Calculated properties

Task: estimate the r2SCAN meta-GGA result for MnCm6Si2S14 (P3).
Answer: electron band mass 1.70 m0

Q: What does r2SCAN+rVV10 give for C17H13NO3 (P-1)?
A: The electron band mass is 3.90 m0.